Simulation summary

## HfCoGe2 in P4/nmm
r2SCAN results
ΔE<sub>f</sub>: -0.43 eV per atom